Simulation summary

## GaGeHSr (space group P3m1, no. 156)
r2SCAN meta-GGA results
bulk modulus: 53 GPa

## CdMgSe4Zn2 (space group Pm, no. 6), biaxial ε_∥ = +0.8%, (001) plane
DFT (PBE) results
energy relative to the unstrained cell: 0.736 meV/atom
mean in-plane stress, positive in tension: 0.653 GPa

## rhombohedral BaO3Ti, uniaxial [0001] strain of +0.8%
DFT (PBEsol) results
energy relative to the unstrained cell: 0.502 meV/atom
uniaxial stress, positive in tension: 1.831 GPa

## M'-type O4TaY, biaxial ε_∥ = +1%, (010) plane
DFT (PBEsol) results
hole mass (harmonic mean over directions): 1.905 m_e

## Ag3NbS4 (space group P-43m, no. 215)
DFT (PBE) results
bulk modulus: 24 GPa

## alpha-alane (AlH3), uniaxial [0001] strain of -2%
PET-OMAD-S (machine-learned potential) results
energy relative to the unstrained cell: 0.743 meV/atom
uniaxial stress, positive in tension: -1.811 GPa

## NbS2 (space group R3m, no. 160), at 8 GPa
PBE+D3(BJ) results
lattice constant a: 3.223 Å
lattice constant c: 16.62 Å
density: 5.233 g/cm³
mean distance to the nearest neighbour: 2.433 Å
experiment: NbS2 (rhombohedral, R3m) at ambient pressure: a = 3.33, c = 17.81 Å, density = 4.4 g/cm³ (298 K)

## HfFeB (space group P-62m)
DFT (PBEsol) results
density of states within about 0.2 eV of the Fermi level: 0.474 states/eV per atom

## ordered Zr0.5Ti0.5Ni (space group Pm, no. 6)
PET-OMat-S (machine-learned potential) results
remark: doubtful
bulk modulus: 138 GPa

## AlAsInP (space group R3m, no. 160)
DFT-LDA results
remark: without LO-TO splitting
top optical phonon: 384 cm-1

## CaCu5 (space group P6/mmm, no. 191)
DFT (PBE) results
volume: 15 Å³/atom

## La2GaAlO6 (space group P4/mcc)
PBE+D3(BJ) results
remark: doubtful: it includes the strain energy of another functional's geometry
energy relative to the I4/m order: 2.383 meV/atom